Calculated properties

SrPdMnGe2 (space group I-4m2); GGA-PBEsol; atomic volume: 19.1 A^3/atom